DFT results

1. amorphous Ni50B40Ta10: DFT (r2SCAN) (remark: a learned potential made the glass) ρ 9.166 g/cm³, mean coordination number (MCN) 11.2, average distance between bonded atoms 2.341 Å, formation energy relative to the pure elements -0.210 eV/atom
2. amorphous Si0.8B0.2O0.95N0.633: DFT (r2SCAN) (remark: a learned potential made the glass) ε_s 5.33
3. amorphous Ga20Ge18S50Se12: r2SCAN with HSE06's shift (remark: a learned potential made the glass; this method failed a lab check: Tauc gap, between like materials) theoretical optical gap E_opt from Tauc extrapolation 2.30 eV
4. amorphous Ge40As18S42: a learned potential ρ 3.702 g/cm³, total atomic number density 39.81 atoms/nm³, average CN 2.946
5. amorphous Si0.89Y0.06Al0.05O0.293N1.101: r2SCAN with HSE06's shift (remark: a learned potential made the glass) theoretical optical gap E_opt from Tauc extrapolation 4.70 eV, refractive index n at λ = 633 nm 1.968
6. amorphous As24Si20Ge11.5Se44.5: hybrid DFT (HSE06) (remark: a learned potential made the glass) theoretical E_g (without band tails) 2.25 eV
7. amorphous Si52K30P18 oxide: DFT (r2SCAN) (remark: a learned potential made the glass) ε_s 5.63
8. amorphous Zn67W20In7Sn6 oxide: r2SCAN with HSE06's shift (remark: a learned potential made the glass) theoretical optical gap E_opt from Tauc extrapolation 3.53 eV, refractive index n at λ = 633 nm 2.014
9. amorphous Si43N40H10O7 (2.879 g/cc): r2SCAN with HSE06's shift (remark: a learned potential made the glass; this method failed a lab check: refractive index) refractive index n at λ = 633 nm 2.273
10. amorphous Co45Fe29B26: DFT (r2SCAN) (remark: a learned potential made the glass) ρ 7.795 g/cm³, mean coordination number (MCN) 12.1, average distance between bonded atoms 2.400 Å, formation energy relative to the pure elements -0.0125 eV/atom
11. amorphous P15Ge5Te45S35: r2SCAN with HSE06's shift (remark: a learned potential made the glass) refractive index n at λ = 1550 nm 3.314
12. amorphous 73TiO2-27TeO2 (mol%): DFT (r2SCAN) (remark: a learned potential made the glass) ε_s 25.3
13. amorphous SiO0.878N0.748: r2SCAN+rVV10 (remark: a learned potential made the glass) ρ 2.657 g/cm³, E-modulus 152 GPa, average number of nearest neighbors per cation 3.99, average distance between bonded atoms 1.690 Å, formation energy relative to the pure elements -1.96 eV/atom
14. amorphous Hf0.65Al0.35O0.73N0.73: r2SCAN with HSE06's shift (remark: a learned potential made the glass) theoretical optical gap E_opt from Tauc extrapolation 3.39 eV, refractive index n at λ = 633 nm 2.314
15. amorphous 77.3SiO2-18.4K2O-4.3P2O5 (mol%): r2SCAN with HSE06's shift (remark: a learned potential made the glass) theoretical optical gap E_opt from Tauc extrapolation 6.48 eV, refractive index n at λ = 633 nm 1.480
16. amorphous Si0.35Ta0.35La0.3O1.012N0.675: hybrid DFT (HSE06) (remark: a learned potential made the glass) theoretical bandgap with tail states 3.73 eV